Computed values

amorphous InGaZnO4 of low density (5.53 g/cm³), H atom (neighbours Zn at 1.66 Å (which has 3 O), Ga at 1.71 Å (4 O); nearest O at 2.45 and 2.51 Å) at an O vacancy holding one H (charge -1; as H on metal; the missing O was bonded to 1 In, 1 Ga and 2 Zn; nearest metals Zn at 1.9 Å, Ga at 1.9 Å, In at 2.3 Å, Zn at 2.4 Å and Ga at 3.5 Å); HSE06 on r2SCAN geometries (remark: such values missed their lab check, which had only other elements; a learned potential made the glass; it may ionize in a larger cell; metals trap two of the electrons, and in HSE06 such forms are almost never as stable as charge +1); quadrupole coupling C_Q of ²H 0.093 MHz; field-gradient asymmetry η 0.10